HSE06 ΔSCF on r2SCAN+rVV10 geometries predicts that a C atom (bonded to O and 2 C, and to O of the surface) of intact adsorbed hexafluoroacetylacetone (enol) on clean m-HfO<sub>2</sub>(-111) (θ = 0.76 nm⁻²) (remark: not checked against measurements; at best metastable, as a reacted form is lower) has a core-level C 1s binding-energy shift (relative to C bonded to O and 2 C in gaseous Hhfac, 1.31, 1.36 and 1.52 Å from its heavy neighbours) of -0.03 eV.
r2SCAN ΔSCF on r2SCAN+rVV10 geometries gives a C atom (in C6H16HfN2; bonded to 3 H and C; one of 2 alike) of the adsorbed product of the step O-H* + O-Hf(NEtMe)3* → (O)2Hf(NEtMe)2* + HNEtMe (earlier: Hf(NEtMe)4 binds at O-H and loses NEtMe as HNEtMe) on α-cristobalite SiO2(101) with 4.9 single silanols per nm² (coverage 0.61 per nm²) (remark: not checked against measurements; the product may have lower forms) a core-level C 1s binding-energy shift (relative to C bonded to 3 H and C in gaseous Hf(NEtMe)4) of 0.03 eV, an initial-state part of the C 1s shift (relative to C bonded to 3 H and C in gaseous Hf(NEtMe)4) of 0.60 eV and a final-state (screening) part of the C 1s shift (relative to C bonded to 3 H and C in gaseous Hf(NEtMe)4) of -0.57 eV.
HSE06 ΔSCF on r2SCAN+rVV10 geometries gives a C atom (in C6H18HfN3; bonded to 3 H and N; one of 6 alike) of the adsorbed product of the step N-H* + Hf(NMe2)4 → N-Hf(NMe2)3* + HNMe2 on Si<sub>3</sub>N<sub>4</sub>(10-10) (β phase, NH<sub>2</sub>: 4.5 nm⁻², NH: 4.5 nm⁻²) (θ = 0.76 nm⁻²) (remark: not checked against measurements; the product may have lower forms) a core-level C 1s binding-energy shift (relative to C bonded to 3 H and N in gaseous Hf(NMe2)4) of -1.54 eV.
RPBE ΔSCF on r2SCAN+rVV10 geometries gives a C atom (in C3H9AlN; bonded to 3 H and N; one of 3 alike) of reacted AlH3(NMe3) (split into C3H11AlN (on O and Ru) and H (on Ru)) on Ru(0001), with a quarter layer of O in hcp hollows (2×2) (coverage 0.99 per nm²) (remark: not checked against measurements; other products may be lower; the hole is probably overscreened in this small cell) a core-level C 1s binding-energy shift (relative to C bonded to 3 H and N in gaseous AlH3(NMe3), after adding the adsorbate-free surface's work function) of 0.17 eV.
r2SCAN ΔSCF on r2SCAN+rVV10 geometries gives a C atom (in C10H14IrO4; bonded to O and 2 C; one of 4 alike) of the adsorbed product of the step Si-H* + Ir(acac)3 → Si-Ir(acac)2* + Hacac on H-covered Si(100)-p(2×1) with all dimers doubly occupied (one H per dimer Si) (θ = 0.85 nm⁻²) (remark: not checked against measurements; the product may have lower forms; less sure, as electrons probably drifted into a level that the hole pulls down) a core-level C 1s binding-energy shift (relative to C bonded to O and 2 C in gaseous Ir(acac)3) of -0.19 eV and a final-state (screening) part of the C 1s shift (relative to C bonded to O and 2 C in gaseous Ir(acac)3) of -1.30 eV.
r2SCAN ΔSCF on r2SCAN+rVV10 geometries gives a C atom (bonded to H and 2 C, and to Ti of the surface) of intact adsorbed (benzene)(1,3-cyclohexadiene)ruthenium on bare TiN(100) surface (θ = 0.86 nm⁻²) (remark: not checked against measurements; partly dissociated, with a bond stretched by over 18%) a core-level C 1s binding-energy shift (relative to C bonded to H, 2 C and Ru in gaseous Ru(C6H6)(chd), 1.41, 1.42 and 2.24 Å from its heavy neighbours, after adding the adsorbate-free surface's work function) of -3.06 eV, an initial-state part of the C 1s shift (relative to C bonded to H, 2 C and Ru in gaseous Ru(C6H6)(chd), 1.41, 1.42 and 2.24 Å from its heavy neighbours, after adding the adsorbate-free surface's work function) of -0.74 eV and a final-state (screening) part of the C 1s shift (relative to C bonded to H, 2 C and Ru in gaseous Ru(C6H6)(chd), 1.41, 1.42 and 2.24 Å from its heavy neighbours, after adding the adsorbate-free surface's work function) of -2.32 eV.
HSE06 ΔSCF gives a C atom (bonded to 1 C at 1.37 Å and 2 Si at 1.79 to 1.80 Å; bonded to the added C; 3.3 Å into the 4H-SiC from the interface at the Si face (0001) of 4H-SiC) at interstitial C (charge 0; spin moment 2 μB; 4.2 Å into the 4H-SiC from the interface at the Si face (0001) of 4H-SiC) in a stack of SiO<sub>2</sub> on 4H-SiC(0001) and (000-1) (remark: atoms' shifts narrowly missed their lab check; one small model of the interface; the mean of any spin-split line) a core-level C 1s binding-energy shift (relative to the same atom without the defect) of -0.36 eV.
r2SCAN ΔSCF on r2SCAN+rVV10 geometries gives a C atom (in C8H10O2Ru; bonded to O and Ru, and to 3 Mo of the surface; one of 2 alike) of the adsorbed product of the step Ru(dmbd)(CO)3 → Ru(dmbd)(CO)2* + CO* (dmbd = 2,3-dimethylbutadiene) on pristine molybdenum (110) substrate (θ = 0.89 nm⁻²) (remark: not checked against measurements; the product may have lower forms) a core-level C 1s binding-energy shift (relative to C bonded to O and Ru in gaseous Ru(dmbd)(CO)3, after adding the adsorbate-free surface's work function) of -3.84 eV, an initial-state part of the C 1s shift (relative to C bonded to O and Ru in gaseous Ru(dmbd)(CO)3, after adding the adsorbate-free surface's work function) of -0.33 eV and a final-state (screening) part of the C 1s shift (relative to C bonded to O and Ru in gaseous Ru(dmbd)(CO)3, after adding the adsorbate-free surface's work function) of -3.51 eV.
r2SCAN ΔSCF on r2SCAN+rVV10 geometries predicts that a C atom (in C4H10Al; bonded to 3 H and C; C-C 1.54 Å) of reacted AlEt3 (split into C4H10Al (on O) and C2H5 (on Ga)) on clean amorphous InGaZnO<sub>4</sub> surface (θ = 0.86 nm⁻²) (remark: not checked against measurements; one small patch, and a learned potential made the glass; other products may be lower) has a core-level C 1s binding-energy shift (relative to C bonded to 3 H and C in gaseous AlEt3) of -0.10 eV, an initial-state part of the C 1s shift (relative to C bonded to 3 H and C in gaseous AlEt3) of 1.16 eV and a final-state (screening) part of the C 1s shift (relative to C bonded to 3 H and C in gaseous AlEt3) of -1.26 eV.
HSE06 ΔSCF on r2SCAN geometries gives the vacancy-O pair (V<sub>C</sub>–O<sub>C</sub>) in 4H-SiC (P6<sub>3</sub>mc, No. 186) (4H polytype, charge +2, on the C site with 4 Si at 1.89 Å and the C site with 4 Si at 1.88 to 1.90 Å, atom: C with 4 Si at 1.85 to 1.92 Å, 3.0 Å from the defect) (remark: such values missed their lab check) a core-level C 1s binding-energy shift (relative to the same site in the perfect crystal) of 1.07 eV and a core-level C 1s binding-energy shift (relative to the mean over C's sites in the perfect crystal) of 1.05 eV.
r2SCAN ΔSCF on r2SCAN+rVV10 geometries gives a C atom (in C14H17Ru; bonded to 3 C and Ru) of reacted Ru(EtCp)2 (split into C14H17Ru (on Ir) and H (on Ir)) on pristine iridium (111) substrate (θ = 0.98 nm⁻²) (remark: not checked against measurements; other products may be lower) a core-level C 1s binding-energy shift (relative to C bonded to 3 C and Ru in gaseous Ru(EtCp)2, after adding the adsorbate-free surface's work function) of 0.36 eV, an initial-state part of the C 1s shift (relative to C bonded to 3 C and Ru in gaseous Ru(EtCp)2, after adding the adsorbate-free surface's work function) of 2.37 eV and a final-state (screening) part of the C 1s shift (relative to C bonded to 3 C and Ru in gaseous Ru(EtCp)2, after adding the adsorbate-free surface's work function) of -2.01 eV.
r2SCAN ΔSCF on r2SCAN+rVV10 geometries gives a C atom (bonded to 3 H and O; C-O 1.42 Å; one of 3 alike) of intact adsorbed Ti(OMe)4 on bare RuAl(110) surface (θ = 1.00 nm⁻²) (remark: not checked against measurements) a core-level C 1s binding-energy shift (relative to C bonded to 3 H and O in gaseous Ti(OMe)4, after adding the adsorbate-free surface's work function) of -1.29 eV, an initial-state part of the C 1s shift (relative to C bonded to 3 H and O in gaseous Ti(OMe)4, after adding the adsorbate-free surface's work function) of 0.87 eV and a final-state (screening) part of the C 1s shift (relative to C bonded to 3 H and O in gaseous Ti(OMe)4, after adding the adsorbate-free surface's work function) of -2.16 eV.
PBEsol ΔSCF on r2SCAN+rVV10 geometries gives a C atom (in C3H9Si; bonded to 3 H and Si; one of 3 alike) of the adsorbed product of the step SiMe3(NMe2) → SiMe3* + NMe2* on pristine aluminum (111) substrate (θ = 0.91 nm⁻²) (remark: not checked against measurements; the product may have lower forms) a core-level C 1s binding-energy shift (relative to C bonded to 3 H and Si in gaseous SiMe3(NMe2), after adding the adsorbate-free surface's work function) of -1.70 eV.
r2SCAN ΔSCF on r2SCAN+rVV10 geometries predicts that a C atom (bonded to H, O and 2 C) of intact adsorbed AlMe2(OiPr) on pristine rhodium (111) substrate (θ = 1.01 nm⁻²) (remark: not checked against measurements; partly dissociated, with a bond stretched by over 18%; at best metastable, as a reacted form is lower) has a core-level C 1s binding-energy shift (relative to C bonded to H, O and 2 C in gaseous AlMe2(OiPr), after adding the adsorbate-free surface's work function) of -0.82 eV, an initial-state part of the C 1s shift (relative to C bonded to H, O and 2 C in gaseous AlMe2(OiPr), after adding the adsorbate-free surface's work function) of 1.36 eV and a final-state (screening) part of the C 1s shift (relative to C bonded to H, O and 2 C in gaseous AlMe2(OiPr), after adding the adsorbate-free surface's work function) of -2.18 eV.
RPBE ΔSCF on r2SCAN+rVV10 geometries predicts that a C atom (in CH3; bonded to 3 H, and to Si of the surface; one of 2 alike) of reacted AlMe3 (split into CH3Al (on Co and Si) and 2 × CH3 (on Si)) on bare CoSi2(111), ending in a Si-Co-Si trilayer (coverage 0.91 per nm²) (remark: not checked against measurements; other products may be lower) has a core-level C 1s binding-energy shift (relative to C bonded to 3 H and Al in gaseous AlMe3, after adding the adsorbate-free surface's work function) of -0.96 eV.
PBEsol ΔSCF on r2SCAN+rVV10 geometries gives a C atom (in C2H5; bonded to 2 H and C, and to Si of the surface) of reacted AlEt3 (split into C4H10Al (on Ge) and C2H5 (on Si)) on bare Si<sub>0.5</sub>Ge<sub>0.5</sub>(100) slab with surface dimers buckled in a p(2 × 2) pattern (θ = 0.82 nm⁻²) (remark: not checked against measurements; one random arrangement of the alloy; other products may be lower) a core-level C 1s binding-energy shift (relative to C bonded to 2 H, C and Al in gaseous AlEt3) of -0.63 eV.
r2SCAN ΔSCF on r2SCAN+rVV10 geometries gives a C atom (bonded to 2 H, C and Ga; one of 3 alike) of intact adsorbed GaEt3 on pristine copper (111) substrate (θ = 1.14 nm⁻²) (remark: not checked against measurements) a core-level C 1s binding-energy shift (relative to C bonded to 2 H, C and Ga in gaseous GaEt3, after adding the adsorbate-free surface's work function) of -1.65 eV, an initial-state part of the C 1s shift (relative to C bonded to 2 H, C and Ga in gaseous GaEt3, after adding the adsorbate-free surface's work function) of 0.68 eV and a final-state (screening) part of the C 1s shift (relative to C bonded to 2 H, C and Ga in gaseous GaEt3, after adding the adsorbate-free surface's work function) of -2.33 eV.
r2SCAN ΔSCF on r2SCAN+rVV10 geometries predicts that a C atom (bonded to 3 H and C; 0.8 Å above the adsorbate-free surface's top heavy atom) of intact adsorbed acetylacetone (enol) on amorphous Al2O3 with 7.2 OH per nm² (coverage 0.90 per nm²) (remark: not checked against measurements; one small patch, and a learned potential made the glass; the surface is metastable, as it has a lower form) has a core-level C 1s binding-energy shift (relative to C bonded to 3 H and C in gaseous Hacac, 1.50 Å from its heavy neighbour) of 0.10 eV, an initial-state part of the C 1s shift (relative to C bonded to 3 H and C in gaseous Hacac, 1.50 Å from its heavy neighbour) of 0.87 eV and a final-state (screening) part of the C 1s shift (relative to C bonded to 3 H and C in gaseous Hacac, 1.50 Å from its heavy neighbour) of -0.77 eV.
r2SCAN ΔSCF on r2SCAN+rVV10 geometries predicts that a C atom (bonded to 3 H and C; one of 4 alike) of intact adsorbed Si(OEt)4 on bare NiAl(110) surface (θ = 1.08 nm⁻²) (remark: not checked against measurements; partly dissociated, with a bond stretched by over 18%; the hole is probably overscreened in this small cell) has a core-level C 1s binding-energy shift (relative to C bonded to 3 H and C in gaseous Si(OEt)4, after adding the adsorbate-free surface's work function) of -0.56 eV and a final-state (screening) part of the C 1s shift (relative to C bonded to 3 H and C in gaseous Si(OEt)4, after adding the adsorbate-free surface's work function) of -1.79 eV.
r2SCAN ΔSCF on r2SCAN+rVV10 geometries gives a C atom (bonded to 3 H and C) of intact adsorbed acetic acid on bare Pnma-NiSi(010) (shortest cell edge along b) (θ = 0.89 nm⁻²) (remark: not checked against measurements; the thin slab distorts; the surface is metastable, as it has a lower form; at best metastable, as a reacted form is lower) a core-level C 1s binding-energy shift (relative to C bonded to 3 H and C in gaseous AcOH, after adding the adsorbate-free surface's work function) of -2.14 eV, an initial-state part of the C 1s shift (relative to C bonded to 3 H and C in gaseous AcOH, after adding the adsorbate-free surface's work function) of 0.00 eV and a final-state (screening) part of the C 1s shift (relative to C bonded to 3 H and C in gaseous AcOH, after adding the adsorbate-free surface's work function) of -2.14 eV.